Calculated properties

crystal, system, functional, remark, result
a free-standing (-111) film of 5 cation layers cut from monoclinic (P21/c) ZrO2, with 1 HCl taken up on each face per 44 Å² cell, r2SCAN+rVV10, not checked against measurements; sensitive to the arrangement of H; the k-mesh can miss a band edge, mean ionization potential (IP) of the top and bottom surfaces 7.23 eV; EA (average of both surfaces) 3.14 eV; theoretical energy band gap (counting any surface states) 4.1 eV
"freestanding HfO2 membrane with (110) faces and 4 cation layers, derived from the tetragonal P42/nmc polymorph", "indexed on a 3.6 × 3.6 × 5.2 Å cell, in-plane lattice relaxed, with areas as cut, bare, held to its symmetry", one-shot HSE06 on r2SCAN+rVV10 orbitals and geometries, this method missed its lab check; keeps its phase only while its symmetry is held; the k-mesh can miss a band edge, bulk-referenced ionization potential (average of the two surfaces) 9.15 eV
a free-standing (100) film of 6 cation layers cut from rutile (P42/mnm) TiO2, "at +2% biaxial strain, bare", HSE06 on r2SCAN+rVV10 geometries, this method missed its lab check; the k-mesh can miss a band edge, bulk-referenced ionization potential (average of the two surfaces) 8.36 eV
(100)-cut slab of B1-ZnO (Fm-3m) with 8 cationic layers and vacuum on both sides, bare, r2SCAN+rVV10, the same calculation in HSE06 missed its lab check; the k-mesh can miss a band edge, bulk-referenced ionization potential (average of the two surfaces) 5.31 eV